At the r²SCAN+rVV10 level, the reaction MoCl5 → MoCl4* + Cl* at a full inhibitor layer of diethyl sulfide (bound by Et2S → C2H5S* + C2H5*; 2.6 per nm²), less one molecule per cell, on clean (110) surface of molybdenum (1.54 nm² surface unit cell) (remark: not checked against measurements; an unconfirmed saddle; the inhibitors move aside, over an unknown barrier; the reference layer relaxed to a lower form) shows a TS energy relative to separated reactants of -6.42 eV and an activation barrier from the adsorbed state of 0.20 eV.

At the HSE06 level, an O vacancy next to 2 substitutional N on 2 neighboring O sites, near the interface of amorphous HfO<sub>2</sub> on amorphous In<sub>2</sub>O<sub>3</sub> (2.0 Å into the a-HfO<sub>2</sub> from interface 1) (remark: one site in one model) shows a net spin moment, q = 0 of 0.00 μ_B.

According to r2SCAN, a vacancy of O in InGaZnO4 (P2/m) (with its cations ordered, on the O site with 3 In + 1 Zn neighbours at a mean 2.12 Å, net spin 0 μB at charge +2 and 1 μB at charge +1, in a metastable form at charge +2) (remark: one charge is never the lowest (negative U); from an extrapolated curve; such barriers missed their lab check, and real ones can be far lower) has a classical barrier for electron capture at charge state +2 (configuration-coordinate diagram) of 0.13 eV, an E<sub>b</sub> (Marcus), electron capture, q = +2 of 0.12 eV and an activation barrier for capture of a hole at charge +1, Marcus model of 0.18 eV.

According to B2GP-PLYP-D3(BJ)//ωB97X-D3(BJ), the gas-phase dissociative electron attachment e⁻ + LaCl2(NMe2) → LaCl(NMe2)⁻ + Cl (remark: not checked against measurements) has a 0 K thermochemical threshold energy of 4.50 eV.

According to r²SCAN+rVV10, a 5-atom Au cluster on a free monolayer of MoS2, with one top S in 16 missing (lowest form found, unreacted with the surface) (remark: this method missed its lab check; each separated part has a vacancy of its own) has a cluster binding energy per atom vs. separated adatoms on the surface (positive = bound) of -0.45 eV, a ΔE for detaching one adatom to infinite separation on the surface of -0.07 eV and a splitting energy into 3-atom + 2-atom adsorbed clusters of -0.04 eV.

According to r²SCAN+rVV10, the reaction Ru(tmm)(CO)3 → Ru(tmm)(CO)2* + CO* (Ru(tmm)(CO)3 = tricarbonyl(trimethylenemethane)ruthenium) at a full inhibitor layer of trichloro(propyl)silane (bound by Si(nPr)Cl3 → SiC3H7Cl2* + Cl*; 1.7 per nm²), less one molecule per cell, on bare (100) face of TiN (1.78 nm² surface unit cell) (remark: not checked against measurements; from a constrained structure, not a true saddle; its electronic state is in doubt) has a TS energy relative to separated reactants of -0.32 eV, an activation barrier from the adsorbed state of 0.96 eV and an increase in TS energy caused by the inhibitor, relative to the uninhibited surface, each at its best site of 0.45 eV.

At the r2SCAN level, B<sub>Si</sub>–N<sub>O</sub> in α-quartz silicon(IV) oxide (charge +1, C1 symmetry, atom: the defect's N, with 1 O, 1 B and 1 Si as neighbours) shows a single-atom spring constant k<sub>max</sub> along the stiffest direction with all other atoms clamped of 43.6 eV/Å², a self-force constant along the middle principal axis with the rest of the lattice frozen of 33.6 eV/Å² and an on-site IFC (softest axis, other atoms fixed) of 9.62 eV/Å².

According to LAK on r²SCAN geometries, P63mc 4H-SiC with 2.78% Ga occupancy of the C sublattice (1.3×10²¹ cm⁻³) (periodically repeated neutral dopants, h site coordinated by 4 Si, r2SCAN lattice constants of the pristine host, site symmetry 3m, no SOC) (remark: not checked against measurements; another form is close in energy, and other methods may prefer it) has a band velocity relative to the undoped band's (corrected for the array's band folding, valence band, at the level that one hole per dopant would reach) of 0.92, a surviving spectral weight of the unfolded band (VB, at the energy for 1 hole/dopant) of 74 %, a share of the band on Ga (valence band, at the level that one hole per dopant would reach) of 0.6 % and a share of the band on the replaced atom before doping (valence band, at the level that one hole per dopant would reach) of 2.1 %.

At the r²SCAN+rVV10 level, a polar Pca2_1 Hf<sub>0.5</sub>Zr<sub>0.5</sub>O<sub>2</sub>(001) slab between the Ti faces of two TiN(111) electrodes shorted together (8 cation planes thick, ordered alloy, rock-salt TiN strained to fit the film, abrupt single-domain model, polarization counted from cubic fluorite, with 1/2 N added for each outermost cation at its top interface, polarized toward the top interface, at the interface that the polarization points away from) (remark: not checked against measurements) shows a number of contacts from film Hf to electrode Ti, normalized by interface area of 12.6 per nm², a length of the shortest contact between hafnium in the film and titanium in the electrode of 2.92 Å and an average Hf(film)–Ti(electrode) contact distance of 3.39 Å.

At the ωB97M-V//ωB97X-D3(BJ) level, gaseous Fe(C4H6)(CO) (name: (butadiene)(carbonyl)iron) shows a C 2p contribution to the orbital occupied by the extra electron at the optimized anion geometry of 65 %, a Fe 4s contribution to the orbital occupied by the extra electron at the optimized anion geometry of 16 %, a Fe 3d contribution to the orbital occupied by the extra electron at the optimized anion geometry of 9 %, an excess-electron orbital weight outside the occupied free-atom shells (relaxed anion) of 5 % and an rms radius of the added electron's orbital at the anion equilibrium geometry of 2.1 Å.

At the PBEsol on r²SCAN+rVV10 geometries level, an MFM capacitor at 0 V (ferroelectric: tetragonal P4mm PbZr<sub>0.5</sub>Ti<sub>0.5</sub>O<sub>3</sub> (001), both electrodes: Pt (001)) (17 cation planes thick, ending in PbO, ordered alloy, fcc Pt strained to fit the film, abrupt single-domain model) (remark: not checked against measurements) shows an electric field across the film thickness (negative when opposing the polarisation) of -1.3 MV/cm.

According to r²SCAN+rVV10, polar orthorhombic (space group No. 29) ZrO<sub>2</sub> with Sn on 3.12% of cation sites and uncompensated V_O on 1.56% of the O sublattice (zero stress, one Zr<sub>31</sub>SnO<sub>63</sub> special quasirandom structure (SQS)) has a crystallographic density of 6.040 g/cc and an effective frequency of the polar phonons of 302 cm^-1.

At the ωB97M-V//ωB97X-D3(BJ) level, the gas-phase dissociative electron attachment e⁻ + AsMe2(NCO) → AsMe2⁻ + NCO (remark: not checked against measurements) shows a 0 K thermochemical threshold energy of 2.84 eV.

At the ωB97M-V//ωB97X-D3(BJ) level, bond cleavage in gaseous TaH<sub>2</sub>Cl<sub>3</sub>⁻ yielding TaH<sub>2</sub>Cl<sub>2</sub>⁻ and a neutral Cl atom (remark: not checked against measurements) shows a 0 K dissociation energy of 4.58 eV.

At the r2SCAN level, a Ga atom (neighbours O at 1.87, 1.88, 1.96 and 2.12 Å; nearest metal Ga at 2.86 Å; 1.92 Å from the defect) with the most spin in its sphere at an O vacancy (charge +1; the missing O was bonded to 1 In and 2 Ga; nearest metals Ga at 1.9 Å, In at 2.6 Å, Ga at 2.8 Å, In at 3.2 Å and Ga at 3.5 Å) in amorphous In-Ga-Zn-O (In:Ga:Zn = 2:3:1) (remark: a learned potential made the glass; it may ionize in a larger cell; this form is never the stable one in HSE06) shows a s contribution to the local spin moment in the PAW sphere of 0.098 electrons, a n<sub>p</sub>↑ − n<sub>p</sub>↓ within the atomic PAW sphere of 0.072 electrons and a d component of the site-projected spin magnetisation (PAW sphere) of 0.002 electrons.

At the r²SCAN+rVV10 level, acetone adsorbed on fluorinated α-Al2O3(0001), with 15.3 bridging F per nm² (molecular adsorbate, areal density 0.73 nm⁻²) shows a minimum nonbonded O(ads)···Al(surf) distance of 3.27 Å.

At the rev-vdW-DF2 level, a MoCl<sub>3</sub> surface species on tetragonal MoSi<sub>2</sub>(110) with Mo and Si in the outermost layer shows a nearest surface Si distance from adsorbate Mo of 2.40 Å, a shortest bond between an Mo atom of the adsorbate and an Mo atom of the surface of 3.07 Å, a nearest surface Mo distance from adsorbate Cl of 2.54 Å and a longest Mo-Cl bond length in the adsorbate of 2.59 Å.

According to r²SCAN-D4//ωB97X-D3(BJ), the gas-phase ion-pair formation e⁻ + PCl2(OiPr) → PCl(OiPr)⁺ + Cl⁻ + e⁻ (remark: not checked against measurements) has a 0 K thermochemical threshold energy of 7.25 eV.

According to PBEsol on r²SCAN geometries, slip by 1/6[11-2] on (111) in cubic elemental rhodium (Fm-3m, no. 225) (in-plane biaxial strain of +2% (positive = tensile)) (remark: not checked against measurements) has an unstable stacking fault energy γ<sub>usf</sub> with relaxation only normal to the slip plane of 513 mJ/m² and a generalized stacking fault energy (GSFE) at the end of the slip path, relaxed only normal to the fault plane of 183 mJ/m².

According to scalar-relativistic Hartree-Fock, an isolated pair of neutral Ba and Ta atoms (lowest electronic state found, relative to the separate atoms) (remark: not checked against measurements; lacks spin-orbit coupling, which matters here) has a V(r = 2 Å) of 6.500 eV, a V(r = 2.2 Å) of 2.929 eV, a V(r = 2.4 Å) of 1.192 eV and a V(r = 2.6 Å) of 0.324 eV.

At the RPBE level, Cd<sub>Al</sub> in B2 ruthenium monoaluminide (remark: not checked against measurements) shows a relaxation volume of 6.9 Å³, a slope of the defect formation energy versus biaxial strain in the (001) plane (tensile positive) of -89 meV/% and a strain derivative of the defect formation energy under uniaxial tension along [100] of -30 meV/%.

According to ωB97M-V//ωB97X-D3(BJ), the gas-phase ion-pair formation e⁻ + Pd(acac)2 → Pd(acac)⁺ + acac⁻ + e⁻ (acac: acetylacetonato) (remark: not checked against measurements) has a 0 K thermochemical threshold energy of 8.26 eV.

At the ωB97X-D3(BJ) level, gaseous GeCl3(OCH2CF3)⁻ (doublet, anion of: trichloro(2,2,2-trifluoroethoxy)germane) shows a ZPE correction of 1.385 eV.

According to r²SCAN-D4//PBE0-D3(BJ), the gas-phase reaction AlH2(nPr) → AlH3 + propene (remark: not checked against measurements) has a ΔH(298 K) of reaction of 114.9 kJ mol⁻¹.

According to LAK, interstitial-type O defect in an electrode/dielectric/electrode stack of TaN(001) and amorphous SiO<sub>2</sub> with 4.0 more O per square nanometre (3.3 angstrom beneath interface no. 1 within the electrode, 8.0×10¹³ per square centimetre) (remark: one site in one model; only its sign was checked against measurements) has a ΔSBH for electrons (positive = increase in effective work function) of -0.39 eV.

At the r2SCAN level, F<sub>O</sub>–Vac<sub>Ga</sub> in β-gallium sesquioxide (C2/m, no. 12) (ground-state structure at each charge state q) (remark: not checked against measurements) shows a relaxation volume in charge state -2 with the Fermi level at the valence band maximum of -0.8 Å³, a relaxation volume in charge state -2 with the Fermi level at the conduction band minimum of -15.2 Å³, a sensitivity of the defect formation energy to biaxial tensile strain in the (001) plane, charge state -2, electron chemical potential at the VBM of 153 meV/% and a formation energy strain slope, uniaxial tension ∥ [100], q = -2, E<sub>F</sub> − E<sub>VBM</sub> = 0 of -63 meV/%.

According to ωB97M-V//r²SCAN+rVV10, HfCl4 adsorbed on a full inhibitor layer of butylphosphonic acid (bound by BuPO3H2 + OH* → PC4H10O3* + H2O; 4.5 per nm²) on hydroxylated ZrO<sub>2</sub>(-111) in the monoclinic phase, with 4.5 bridging OH/nm² (1.33 nm² surface unit cell) (remark: not checked against measurements; includes a rearrangement of the surface; the reference layer relaxed to a lower form) has a molecular adsorption energy, E(surface + molecule) − E(surface) − E(molecule) of -1.59 eV.

According to HISS, fluorine substituting for oxygen in amorphous indium gallium zinc oxide (In:Ga:Zn = 1:4:1) (at the oxygen position bound to gallium at 1.85, 1.90 and 2.13 Å and to zinc at 2.20 Å before defect formation) (remark: a learned potential made the glass; not checked against measurements; one site in one model) has a ΔE for filling V_O with ½F<sub>2</sub> (q = 0 → +1, E<sub>F</sub> = E<sub>CBM</sub>, negative if favorable) of -4.35 eV and a ΔE for filling V_O with ½F<sub>2</sub> (q = +2 → +1, E<sub>F</sub> = E<sub>CBM</sub>, negative if favorable) of -5.24 eV.

According to PBE0-D3(BJ)/SMD//B3LYP-D4, the aqueous cleavage of the Si-Cl bond of Si(SiH3)3-Cl (a cluster model of silicon after a halogen's etch) by water (helped by F⁻) (3 further explicit waters, etchant at 1 mol/L, direct path with no adduct) (remark: this method missed its lab check) has a G(reactant complex) − G(separated reactants) at 25 °C of 30.7 kJ mol⁻¹ and a free energy of the product complex with respect to the isolated reactants at 25 °C of -18.1 kJ mol⁻¹.

According to transition-state theory on r²SCAN+rVV10, the reaction [C4H9O3P]H* + MoO2Cl2 → [C4H9O3P]MoO2Cl* + HCl at a full inhibitor layer of butylphosphonic acid (bound by BuPO3H2 + OH* → PC4H10O3* + H2O; 3.4 per nm²), less one molecule per cell, on Mo native oxide, modeled as a-MoO<sub>3</sub> with 4.1 OH/nm² (surface cell area 1.46 nm², p = 10 Pa) (remark: not checked against measurements; a structure isn't fully relaxed; from a constrained structure, not a true saddle; one patch of a glass that a learned potential made; the reference layer relaxed to a lower form; with estimated vibrations) has a log10 of the net turnover frequency in s⁻¹ at 250 °C, neglecting competing reactions of -0.7, a log10 of the net turnover frequency in s⁻¹ at 400 °C, neglecting competing reactions of -0.8 and a log10 of the net turnover frequency in s⁻¹ at 550 °C, neglecting competing reactions of -0.8.

According to B2GP-PLYP-D3(BJ)//ωB97X-D3(BJ), the gas-phase dissociative ionization e⁻ + BiPh2 → BiPh + Ph⁺ + 2 e⁻ (remark: not checked against measurements) has a 0 K thermochemical threshold energy of 10.48 eV.

At the r2SCAN level, polar orthorhombic HfO<sub>2</sub> (space group Pca2₁) ((101)-oriented film under -3% epitaxial (biaxial) strain, coherent switching in which polar and spacer layers interchange) (remark: the same calculation in r2SCAN+rVV10 missed its lab check; real films switch at far lower fields) shows an intrinsic E<sub>c</sub> from the steepest slope of the path (forward) of 10.9 MV/cm and a homogeneous-switching coercive field from the path's steepest slope, backward of 10.9 MV/cm.